Within r²SCAN+rVV10 with HSE06 band edges, single-layer ZrSe$_2$ supported on IrO$_2$(110) (remark: this method failed a lab check: a barrier's change between two contacts, against spectra) is found to have an electron injection barrier of 0.674 eV and a hole injection barrier of 0.368 eV.

Within r²SCAN+rVV10 with HSE06 band edges, a hexagonal AlB$_2$(10$\bar{1}$1) contact to tetragonal SnF$_4$(001) (remark: this method failed a lab check: a barrier's change between two metals on one substrate) is found to have an electron injection barrier of -0.0911 eV and a hole injection barrier of 5.63 eV.